Task: estimate the DFT (PBEsol) result for Pb3SnMn2 in Fmm2.
Answer: net magnetic moment 0.93 μB per atom